rev-vdW-DF2 predicts that Mo1 Nb2 Se8 W1 [Pmm2, orthorhombic] has a density of states within about 0.4 eV of the Fermi level of 0.553 states/eV per atom. r2SCAN meta-GGA gives Ni4 Pt7 [P-1, triclinic] a density of states within about 0.4 eV of the Fermi level of 1.036 states/eV per atom, a spin polarisation near the Fermi level of -48.20 % and a largest spin moment on one atom of 0.983 μB. r2SCAN meta-GGA gives Cr1 Hf2 N4 Ti1 [P2/m, monoclinic] a density of states within about 0.4 eV of the Fermi level of 0.419 states/eV per atom, a spin polarisation near the Fermi level of 4.84 %, a largest spin moment on one atom of 2.390 μB and an energy relative to the Cmmm order of 5.748 meV/atom. HSEsol+SOC gives Ni2Pd2Au3In2 [P-1] (P-1 order with 57% unlike pairs) a density of states within about 0.4 eV of the Fermi level of 0.312 states/eV per atom.